formula	space group	functional	remark	adsorption energy of H less that of OH by RPBE [eV]
Zr2Ga3	Fdd2, no. 43	RPBE	+1.17 eV and +1.16 eV on other faces	0.93
Ti5InAl4	P4/mmm	RPBE	+0.98 eV and +0.66 eV on other faces	1.10
Ta4C3	R3m, no. 160	RPBE	+0.39 eV on another face	0.79
Tb4Bi3Te	I4/mmm, no. 139	RPBE	+1.61 eV on another face	1.24